Computed values

At the r2SCAN meta-GGA level, Cl impurity at the Σ7 (321)[-111] symmetric tilt grain boundary of face-centered cubic Cu (solute replacing Cu at 1.6 Å from the GB plane, coverage of 1 atom per 0.96 nm²) (remark: this method missed its lab check) shows an energy change on moving the solute from a substitutional site in bulk Cu to the segregation site of -0.83 eV.